First-principles data

compound & symmetry & system & functional & remark & b(⁹¹Zr) (axial hf coupling, A∥ = a + 2b) [MHz] \\
\hline
monoclinic ZrO2 & P21/c & Mn on Zr's site, charge +2, spin 1/2, about C1 symmetry, nucleus: Zr with 7 O at 2.03 to 2.33 Å, 3.94 Å from the atom with the most spin & HSE06 & hardly checked against measurements for such a metal; the ground state is unsure; may be spin-contaminated; the isotropic part lacks core polarization & -1.07 \\
HfZrO$_4$ & Pc & nearest-neighbor $\mathrm{W_{Hf}}$–$\mathrm{V_{O}}$ pair, polar orthorhombic phase, Hf and Zr in alternate (001) planes, charge +1, spin 1/2, on the O site with 2 Hf and 2 Zr at a mean 2.19 Å, about C1 symmetry, nucleus: Zr with 6 O at 2.06 to 2.23 Å, 3.41 Å from the atom with the most spin & r2SCAN on HSE06 geometries & hardly checked against measurements for such a metal; the isotropic part lacks core polarization; in a test radical the isotropic part was over 25% off the all-electron value & 1.28 \\
ZrSiO4 & I41/amd & interstitial H next to interstitial H, charge +1, spin 1/2, about C1 symmetry, nucleus: Zr with 8 O at 2.16 to 2.49 Å, with the most spin & PBEsol on HSE06 geometries & hardly checked against measurements for such a metal; this charge is never the stable one; the orbital term is left out, and may be large; the isotropic part lacks core polarization & 18.9 \\
alpha-quartz SiO$_2$ & P3$_2$21 & nearest-neighbor $\mathrm{Zr_{Si}}$–$\mathrm{Na_{i}}$ pair, charge 0, spin 1/2, about C1 symmetry, nucleus: Zr with 4 O at 1.97 to 2.06 Å, part of the defect and with the most spin & r2SCAN on HSE06 geometries & hardly checked against measurements for such a metal; this charge is never the stable one; the orbital term is left out, and may be large; the isotropic part lacks core polarization; in a test radical the isotropic part was over 25% off the all-electron value & 10.4 \\